Simulation summary

Compound & Symmetry & Method & Result \\
\hline
hexagonal La$_3$NiAlS$_7$ & P6$_3$ & hybrid DFT (HSE06) & calculated bandgap energy 2.98 eV \\
cubic Mo$_3$Cr & Fm$\bar{3}$m & DFT (r2SCAN) & number of electrons in occupied 4d states per Mo atom 5.2; DOS-weighted average of E − E$_F$ over occupied Mo 4d states -2.94 eV; number of electrons in occupied 3d states per Cr atom 5.0; DOS-weighted average of E − E$_F$ over occupied Cr 3d states -2.24 eV \\
rhombohedral Ca$_2$Cu$_5$Zn$_{12}$ & R$\bar{3}$m & DFT (r2SCAN) & imaginary dielectric function ε$_2$ (interband only) at 3 eV 9.3; imaginary dielectric function ε$_2$ (interband only) at 5 eV 5.1 \\
AgIn(SeO4)2 & C2/m & DFT (r2SCAN) & m*$_{DOS}$ (electrons) 0.42 m₀; CB effective density of states at 300 K 6.8e+18 cm⁻³; energy separation between the two lowest conduction bands 2.12 eV; hole effective mass m$_p$* 6.0 m₀; effective hole mass for density of states calculations 13 m₀; valence band effective density of states N$_v$ at 300 K 1.2e+21 cm⁻³ \\
hexagonal HfCuIn & P6$_3$mc & DFT (r2SCAN) & electric field gradient (EFG) V$_{zz}$ at hafnium nuclei -19.2 ×10²¹ V/m²; Hf quadrupolar asymmetry parameter η$_Q$ 0.00; magnitude of the Hf quadrupole coupling constant 1567 MHz; highest zero-field quadrupole resonance frequency of the Hf nuclei 336 MHz; electric field gradient (EFG) V$_{zz}$ at copper nuclei -0.13 ×10²¹ V/m²; Cu quadrupolar asymmetry parameter η$_Q$ 0.00 \\
orthorhombic TiTaO$_4$ & Cmm2 & hybrid DFT (HSE06) & calculated bandgap energy 1.77 eV \\
monoclinic Na$_3$Pm$_2$HoSe$_6$ & C2/m & r2SCAN+rVV10 & m$_e$*[100] 0.44 m₀; conduction-band effective mass along b 0.45 m₀; electron effective mass perpendicular to the ab plane 0.64 m₀ \\
monoclinic Na$_3$LiNp$_2$N$_6$ & C2/m & DFT (r2SCAN) & atomic volume 13.5 Å^3/atom \\
monoclinic Rb$_2$Hg$_2$SnBr$_8$ & C2/m & r2SCAN+rVV10 & ΔH$_f$ -1.04 eV per atom \\
TiSn6F16 & C2/c & r2SCAN+rVV10 & electric field gradient (EFG) V$_{zz}$ at titanium nuclei 0.81 ×10²¹ V/m²; Ti quadrupolar asymmetry parameter η$_Q$ 0.12; magnitude of the Ti quadrupole coupling constant 4.85 MHz; highest zero-field quadrupole resonance frequency of the Ti nuclei 1.04 MHz \\
orthorhombic MgIn$_5$Sn$_2$ & Pbam & DFT (r2SCAN) & ⟨V$_{Bader}$⟩(Mg) 8.9 Å^3; ⟨V$_{Bader}$⟩(In) 26.6 Å^3; ⟨V$_{Bader}$⟩(Sn) 31.5 Å^3 \\
trigonal PbScInCl$_6$ & P312 & r2SCAN+rVV10 & m*$_{DOS}$ (electrons) 12 m₀; CB effective density of states at 300 K 1.1e+21 cm⁻³; energy separation between the two lowest conduction bands 0.00 eV; hole effective mass m$_p$* 2.0 m₀; effective hole mass for density of states calculations 2.3 m₀; valence band effective density of states N$_v$ at 300 K 8.7e+19 cm⁻³ \\
tetragonal SrCaTc$_2$O$_8$ & I$\bar{4}$ & DFT (r2SCAN) & minimum Tc–O interatomic distance 1.77 Å; minimum Ca–O interatomic distance 2.46 Å; minimum Sr–O interatomic distance 2.53 Å \\
monoclinic MgV$_4$O$_8$ & Pm & r2SCAN+U & spin splitting between the valence band edges 2.39 eV; conduction band edge splitting ΔE$_c$ between spin channels 0.94 eV \\
orthorhombic CsKPdS$_2$ & Imm2 & r2SCAN+rVV10 shifted to the HSE06 gap & refractive index for 589 nm light polarised parallel to the a-axis 2.87; refractive index n$_b$ at 589 nm 2.42; n$_c$(589 nm) 2.06 \\
TiTa3Nb4 & P4/mmm & DFT (r2SCAN) & calculated bandgap energy 0.00 eV \\
monoclinic K$_2$BaThO$_4$ & P2/m & DFT (r2SCAN) & number of electrons in occupied 3p states per K atom 6.0; VBM-referenced center of mass of the occupied K 3p partial DOS -12.93 eV; number of electrons in occupied 5p states per Ba atom 5.9; VBM-referenced center of mass of the occupied Ba 5p partial DOS -10.60 eV; number of electrons in occupied 6d states per Th atom 1.5; VBM-referenced center of mass of the occupied Th 6d partial DOS -1.95 eV \\
Sn3O2F2 & Pnma & r2SCAN + spin-orbit coupling & spin splitting ΔE$_{VB}$ 0.00 meV; spin-splitting parameter α of the valence band 0.00 eV Å; spin-splitting energy ΔE (CB) 0.00 meV; k-linear conduction-band spin-splitting coefficient 0.00 eV Å \\
monoclinic YbBiO$_4$ & P2/c & DFT (r2SCAN) & size of the spin moment per ytterbium atom with spin-orbit interaction included 0.86 Bohr magnetons \\
orthorhombic TaO(PO$_4$) & Pnma & DFT (r2SCAN) & K 162 GPa \\
ULi$_2$NaCl$_6$ & R3, no. 146 & hybrid DFT (HSE06) & calculated E$_g$^dir 3.47 eV \\
orthorhombic ZrTiTe$_3$ & Cmc2$_1$ & r2SCAN+rVV10 & electric field gradient (EFG) V$_{zz}$ at zirconium nuclei -1.53 ×10²¹ V/m²; Zr quadrupolar asymmetry parameter η$_Q$ 0.64; magnitude of the Zr quadrupole coupling constant 6.52 MHz; highest zero-field quadrupole resonance frequency of the Zr nuclei 1.83 MHz; electric field gradient (EFG) V$_{zz}$ at titanium nuclei -2.99 ×10²¹ V/m²; Ti quadrupolar asymmetry parameter η$_Q$ 0.50 \\
BaCaAu5Si2 & P4/mmm & DFT (r2SCAN) & reflectance dip wavelength 480 nm; R$_{min}$ at the reflectivity dip 39 % \\
Cs2CuAuCl6 & I4/mmm & r2SCAN + spin-orbit coupling & spin splitting ΔE$_{VB}$ 0.00 meV; spin-splitting parameter α of the valence band 0.00 eV Å; spin-splitting energy ΔE (CB) 0.00 meV; k-linear conduction-band spin-splitting coefficient 0.00 eV Å \\